First-principles data

3C-SiC, Ga on the Si site, 3C polytype, charge 0, spin 1/2, about C3v symmetry, nucleus: Si with 4 C at 1.88 to 1.89 Å, 3.47 Å from the atom with the most spin, mean of 3 alike
functional: DD-PBE0 on HSE06 geometries
spin density integrated over the atom's Voronoi cell: -0.001 electrons